Calculated properties

Compound  Symmetry  System  Theory  Remark  Result
H-precovered 4H-SiC(000-1) surface with bilayer steps, bare only where the reaction needs open sites  -  reaction CH3Cl(g) → CH3* + Cl* (dissociative adsorption) at two neighbouring atoms of a step's edge (bare Si and bare Si), cell cross-section 2.62 nm² parallel to the surface  rev-vdW-DF2//r2SCAN+rVV10  not checked against measurements; a structure isn't fully relaxed; its electronic state is in doubt  reaction energy relative to the separated reactants -4.50 eV
CoSi  P213  free-standing 1.77 nm thick (111) film, 28 atomic layers, unlike faces with the top one Co-terminated and cut 0.71 Å above the next Si layer  PBEsol on rescaled r2SCAN geometries  functionals differ widely on its moments  density of states at the Fermi level 0.493 states/(eV atom)
amorphous Ga-Zn-O with Ga:Zn = 2:1  -  O atom (bonded to 2 Ga and 1 Zn; 3.48 Å from the defect) at an O vacancy (charge 0; the missing O was bonded to 2 Ga and 2 Zn; nearest metals Zn at 1.6 Å, Zn at 1.6 Å, Ga at 1.9 Å, Ga at 2.5 Å and Ga at 3.5 Å)  r2SCAN  not checked against measurements; a learned potential made the glass; with the core hole its sign may differ  O 1s binding energy shift in the initial-state approximation, relative to the O mean in the pristine film 0.37 eV; initial-state chemical shift of the O 1s XPS binding energy from the same atom's defect-free value -0.13 eV
otherwise clean GaSb(110)  -  reaction C2H5* + H* → C2H6(g) (recombinative desorption) at two bonded surface atoms (Ga-C2H5 and Sb-H), 1.58 nm² cell  HSE06-D3(BJ)//r2SCAN+rVV10  r2SCAN+rVV10 missed its lab check on barriers  E_act 1.36 eV; reverse activation barrier measured from the adsorbed final state 1.92 eV
sphalerite ZnTe  -  Sb incorporated on the Zn sublattice (Sb_Zn), q = +1, n_def = 1 × 10²⁰ cm⁻³, no scattering by free carriers  r2SCAN + T-matrix and Boltzmann transport  this method missed its lab check on dopants that give free carriers; the defect's scattering is probably a little low  lattice thermal conductivity κ_L at 300 K for a boundary mean free path of 20 nm 2.30 W/(m K); lattice thermal conductivity κ_L at 300 K for a boundary mean free path of 100 nm 4.00 W/(m K); lattice thermal conductivity κ_L at 300 K for a boundary mean free path of 1000 nm 5.90 W/(m K)
vacancy-compensated N-doped HfO2 (monoclinic, P21/c) with 3.12% N on anion sites and 1.56% vacancies on O sites  -  in-plane lattice fixed to that of the (111)-oriented polar phase under -2% biaxial strain, own lowest-energy orientation, Hf32O61N2 supercell  r2SCAN  not checked against measurements; the monoclinic phase is strongly distorted  ΔE relative to the polar Pca2_1 film -7.4 meV per formula unit
surface reaction MoBr(ads) → Mo(ads) + Br(ads) on hexagonal MoSi2(10-11) with Si termination  -  -  harmonic transition-state theory on optB88-vdW//rev-vdW-DF2  the same calculation in rev-vdW-DF2 missed its lab check on barriers; the surface itself rearranges; no saddle, and the path may rise further  log10(k_rev/s⁻¹) at 300 °C, per site at unit coverages 12.5
breaking of the silicon–nitrogen bond of Si(CH3)(OH)2-NHSiH3, a cluster mimicking SiCN, by the F⁻ anion with the NH4⁺ cation in water  -  1 M pre-complexed etchant, +3 explicit H2O, associative route  ωB97M-V/C-PCM//B3LYP-D4  this method missed its lab check  Gibbs free energy of association of the separated reactants into the reactant complex at 25 °C 19.0 kJ mol⁻¹; Gibbs free energy of the first transition state (Si-F bond formation) relative to the separated reactants at 25 °C 53.9 kJ mol⁻¹; free-energy difference at 25 °C (first intermediate, an adduct, minus separated reactants) 37.3 kJ mol⁻¹; Gibbs free energy change from the isolated reactants to the second transition state (hydrogen transfer) at 25 °C 63.4 kJ mol⁻¹; G(INT2, adduct) − G(separated reactants) at 25 °C 31.5 kJ mol⁻¹; Gibbs energy ΔG of the Si–N bond-breaking transition state TS3 at 25 °C referenced to infinitely separated reactants 30.9 kJ mol⁻¹
trigonal V2N  P-31m  interstitial Mn atom (Mn_i)  optB86b-vdW on r2SCAN geometries  not checked against measurements  solution energy of Mn relative to bulk Mn 3.55 eV
wurtzite GaN  P6_3mc  F–P complex (F_N–P_N), charge +2, Cs symmetry, local vibrational mode: the highest of 4, in a phonon gap  r2SCAN  its lab check passed, but had no case like this  ¹⁴N → ¹⁵N isotope shift of the harmonic frequency for substitution at a nearby N atom -4.5 cm-1
aqueous [Hf(C2O4)3(H2O)2]²⁻  -  square antiprismatic, singlet, ligand bound by 6 carboxyl O; ligand, in any protonation state: oxalate  ωB97M-V/SMD//B3LYP-D4 with no outer waters  -  Hf IAO atomic charge 1.75 e; mean intrinsic atomic orbital charge per oxalate ligand -1.38 e; mean IAO charge of the aqua ligands 0.20 e; partial charge on the most positive H atom from intrinsic atomic orbital analysis 0.440 e
CuAu-I ordered InGaAs2  P-4m2  Si–vacancy complex (Si_In–Va_Ga), In and Ga in alternate (001) planes (the real alloy is mostly random), charge -2, C1 symmetry, local vibrational mode: the 2nd highest of 3  r2SCAN  -  harmonic frequency ω 339 cm-1; harmonic frequency calculated in the 64-atom host supercell with one k-point 347 cm-1; harmonic frequency with the defect's ²⁸Si replaced by ³⁰Si 330 cm-1